{"formula": "PdAu2Sn4", "sg": "C2/m", "xc": "DFT (r2SCAN)", "elastic constant (C44) [GPa]": 30.1, "elastic constant (C55) [GPa]": 37.9, "elastic constant (C66) [GPa]": 33.3, "elastic constant (C15) [GPa]": -12.9, "elastic constant (C25) [GPa]": -0.1, "elastic constant (C35) [GPa]": 9.1}
{"formula": "LiY2AgTe4", "sg": "P2/m", "xc": "r2SCAN+rVV10", "band centre from the valence band top (filled shells, Te 5p) [eV]": -2.25}
{"formula": "monoclinic C9H14BrNO", "sg": "Cc, #9", "xc": "r2SCAN+rVV10", "electrons per atom (filled shells, N 2p)": 2.6, "band centre from the valence band top (filled shells, N 2p) [eV]": -6.62, "electrons per atom (filled shells, Br 4p)": 5.1, "band centre from the valence band top (filled shells, Br 4p) [eV]": -2.41}
{"formula": "triclinic Ca10AlTi8NbSi10O50", "sg": "P-1, #2", "xc": "DFT (r2SCAN)", "electrons per atom (filled shells, Al 3p)": 0.7, "band centre from the valence band top (filled shells, Al 3p) [eV]": -3.93, "electrons per atom (filled shells, Ti 3d)": 1.9, "band centre from the valence band top (filled shells, Ti 3d) [eV]": -3.14, "electrons per atom (filled shells, Nb 4d)": 2.5, "band centre from the valence band top (filled shells, Nb 4d) [eV]": -3.78}